{"formula": "CaV4O6", "sg": "P21/m", "xc": "r²SCAN+U", "average QTAIM charge of Ca [e]": 1.56, "average QTAIM charge of V [e]": 1.70, "average QTAIM charge of O [e]": -1.39}